Simulation summary

the reaction Pt(acac)2(g) + 3 SiH2I2(g) → PtSi(s) + 2 CH3C(O)CHCCH2(g) + 2 SiI2(g) + H2(g) + 2 H2O(g) + 2 HI(g) (acac: acetylacetonate) was studied in r2SCAN+rVV10//rev-vdW-DF2 (remark: this method missed its lab check, putting depositions too far uphill), where its electronic reaction energy equals 5.52 eV, its reaction free energy with each gas at 1 bar (200 °C) equals 1.36 eV, its reaction free energy with each gas at 1 bar (300 °C) equals 0.56 eV and its reaction free energy with each gas at 1 bar (400 °C) equals -0.24 eV.

the reaction 1/2 [RuF5]2(g) + 5/4 [AlH(CH3)2]2(g) → Ru(s) + 5/2 Al(CH3)2F(g) + 5/2 HF(g) was studied in r2SCAN+rVV10//rev-vdW-DF2 (remark: this method missed its lab check, putting depositions too far uphill), where its electronic reaction energy equals -5.66 eV, its reaction free energy with each gas at 1 bar (200 °C) equals -8.05 eV, its reaction free energy with each gas at 1 bar (300 °C) equals -8.56 eV and its reaction free energy with each gas at 1 bar (400 °C) equals -9.06 eV.

the reaction 3 MoH2Cp2(g) + 1/3 Si3H8(g) → Mo3Si(s) + 6 CpH(g) + 4/3 H2(g) was studied in r2SCAN+rVV10//rev-vdW-DF2 (remark: this method missed its lab check, putting depositions too far uphill), where its electronic reaction energy equals -0.56 eV, its reaction free energy with each gas at 1 bar (200 °C) equals -3.41 eV, its reaction free energy with each gas at 1 bar (300 °C) equals -4.04 eV and its reaction free energy with each gas at 1 bar (400 °C) equals -4.65 eV.

Within RPBE//rev-vdW-DF2, the reaction Al(CH3)3(g) + CoCl2(g) → CoAl(s) + 1/2 C2H6(g) + 2 CH3Cl(g) (remark: this method missed its lab check, putting depositions too far uphill) is found to have an electronic reaction energy of -1.86 eV, a reaction free energy with each gas at 1 bar (200 °C) of -1.52 eV, a reaction free energy with each gas at 1 bar (300 °C) of -1.47 eV and a reaction free energy with each gas at 1 bar (400 °C) of -1.42 eV.

Within optB88-vdW//rev-vdW-DF2, the reaction RuCp2(g) + AlH3(N(CH3)3)(g) → RuAl(s) + 2 CpH(g) + N(CH3)3(g) + 1/2 H2(g) (remark: this method missed its lab check, putting depositions too far uphill) is found to have an electronic reaction energy of -1.10 eV, a reaction free energy with each gas at 1 bar (200 °C) of -2.17 eV, a reaction free energy with each gas at 1 bar (300 °C) of -2.40 eV and a reaction free energy with each gas at 1 bar (400 °C) of -2.63 eV.

the reaction 2 Ni(PF3)4(g) + SiHCl3(g) + H2(g) → Ni2Si(s) + 8 PF3(g) + 3 HCl(g) was studied in RPBE//rev-vdW-DF2 (remark: this method missed its lab check, putting depositions too far uphill), where its electronic reaction energy equals 3.49 eV, its reaction free energy with each gas at 1 bar (200 °C) equals -2.21 eV, its reaction free energy with each gas at 1 bar (300 °C) equals -3.28 eV and its reaction free energy with each gas at 1 bar (400 °C) equals -4.33 eV.

Within optB88-vdW//rev-vdW-DF2, the reaction Mo(PF3)6(g) + 2 O3(g) → Mo(s) + 6 POF3(g) (remark: this method missed its lab check, putting depositions too far uphill) is found to have an electronic reaction energy of -16.15 eV, a reaction free energy with each gas at 1 bar (200 °C) of -18.16 eV, a reaction free energy with each gas at 1 bar (300 °C) of -18.57 eV and a reaction free energy with each gas at 1 bar (400 °C) of -18.96 eV.

Within optB88-vdW//rev-vdW-DF2, the reaction Ta(N(CH3)2)5(g) + 3/2 [AlCl3]2(g) + 2 H2(g) → Al3Ta(s) + 5 CH3NCH2(g) + 9 HCl(g) (remark: this method missed its lab check, putting depositions too far uphill) is found to have an electronic reaction energy of 17.72 eV, a reaction free energy with each gas at 1 bar (200 °C) of 9.95 eV, a reaction free energy with each gas at 1 bar (300 °C) of 8.52 eV and a reaction free energy with each gas at 1 bar (400 °C) of 7.09 eV.

the reaction MoH2Cp2(g) + 5 SiH2Cl2(g) → MoSi2(s) + 3 SiCl2(g) + 5 C2H2(g) + 4 H2(g) + 4 HCl(g) was studied in optB88-vdW//rev-vdW-DF2 (remark: this method missed its lab check, putting depositions too far uphill), where its electronic reaction energy equals 16.47 eV, its reaction free energy with each gas at 1 bar (200 °C) equals 8.69 eV, its reaction free energy with each gas at 1 bar (300 °C) equals 7.24 eV and its reaction free energy with each gas at 1 bar (400 °C) equals 5.77 eV.

the reaction Ni(iPr-amd)2(g) + 2 SiH3CH3(g) → NiSi2(s) + 2 CH3CH(CH3)NC(CH3)NC(CH3)CH3(g) + 3 H2(g) + 2 CH4(g) (iPr-amd: N,N'-diisopropylacetamidinate) was studied in rev-vdW-DF2 (remark: this method missed its lab check, putting depositions too far uphill), where its electronic reaction energy equals -1.13 eV, its reaction free energy with each gas at 1 bar (200 °C) equals -4.00 eV, its reaction free energy with each gas at 1 bar (300 °C) equals -4.53 eV and its reaction free energy with each gas at 1 bar (400 °C) equals -5.06 eV.

Within RPBE//rev-vdW-DF2, the reaction Rh(C2H4)2Cp(g) + 15/2 HCHO(g) → Rh(s) + 2 C2H4(g) + 15/2 CO(g) + 5 CH4(g) (remark: this method missed its lab check, putting depositions too far uphill) is found to have an electronic reaction energy of -3.88 eV, a reaction free energy with each gas at 1 bar (200 °C) of -8.21 eV, a reaction free energy with each gas at 1 bar (300 °C) of -9.06 eV and a reaction free energy with each gas at 1 bar (400 °C) of -9.90 eV.

the reaction 23 Mo(s) + Mo(C6H6)2(g) → 12 Mo2C(s) + 6 H2(g) was studied in r2SCAN+rVV10//rev-vdW-DF2 (remark: this method missed its lab check, putting depositions too far uphill), where its electronic reaction energy equals -7.42 eV, its reaction free energy with each gas at 1 bar (200 °C) equals -11.78 eV, its reaction free energy with each gas at 1 bar (300 °C) equals -12.36 eV and its reaction free energy with each gas at 1 bar (400 °C) equals -12.97 eV.